Simulation summary

When the ZnBeS2(11-20) surface (R3m, No. 160) (3.6 Å film) is calculated with GGA-PBE, the ionization potential is 6.4 eV. We ran GGA-PBEsol on ordered Cs0.5Rb0.5BC7 (Imm2, No. 44) and found that its energy of formation is -0.1 eV per atom. We ran GGA-PBE on VScC2 (R-3m, No. 166) and found that its lattice constant a is 3.073 Å and its lattice constant c is 15.44 Å. We ran WC on the ordered In0.5Ga0.5Bi(11-20) surface (R-3m, No. 166) (8.5 Å film) and found that its surface energy is 0.5 J/m². We ran LDA on the (100) surface of AgCuSn (I4/mmm) (4.1 Å film) and found that its work function is 4.5 eV. We ran GGA-PBE on Al8Pb3In (P-3m1, No. 164) and found that its density is 5.898 g/cm³, its mean distance to the nearest neighbour is 2.943 Å, its lattice constant a is 6.471 Å, its lattice constant c is 7.393 Å, its mean distance from In to its 12 nearest neighbours is 3.210 Å and its mean distance from Pb to its 12 nearest neighbours is 3.250 Å. When a 2D sheet of vanadium disulfide (P-3m1, No. 164) (3 layers) is calculated with PBE+D3(BJ), the mean distance to the nearest neighbour is 2.337 Å, the height between the outermost atoms is 14.20 Å and the mean spacing of the layers is 5.618 Å. We ran GGA-PBE on ordered Na0.5Li0.5NO3 (R-3, No. 148) and found that its calculated band gap is 3.0 eV. When the NaTl-type CdLi(111) surface (Fd-3m, No. 227) (15.5 Å film) is calculated with WC, the density of states within about 0.2 eV of the Fermi level is 0.365 states/eV per atom. We ran r²SCAN on the ordered Ge0.5Si0.5O2(001) surface (P21, No. 4) (14.1 Å film) and found that its ionization potential is 8.4 eV. We ran HSE06@PBE on a 2D sheet of ordered WS0.5Se1.5 (P2/m, No. 10) (2 layers) and found that its calculated smallest direct gap is 1.863 eV. When O substituting for N (next to 2 Hf and 4 Ti) in ordered Hf0.2Ti0.8N (C2/m, No. 12) (1 in 15) is calculated with GGA-PBE, the density of states within about 0.4 eV of the Fermi level is 0.422 states/eV per atom. We ran GGA-PBE on the NbTaC(11-20) surface (P3m1, No. 156) (6.3 Å film) and found that its surface energy is 3.3 J/m². We ran vdW-DF2 on P substituting for O (site 1 of 3) in Sn3MoO8 (Cmmm, No. 65) (12.5% P) and found that its density of states within about 0.4 eV of the Fermi level is 0.144 states/eV per atom. When Pb on a lattice site in body-centered tetragonal tin (I4/mmm, No. 139) (12.5% Pb) is calculated with r²SCAN+rVV10, the density of states within about 0.4 eV of the Fermi level is 0.520 states/eV per atom. When a 2D sheet of B4N3P (R-3m, No. 166) (2 layers) is calculated with HSE06@PBE, the ionization potential is 6.7 eV.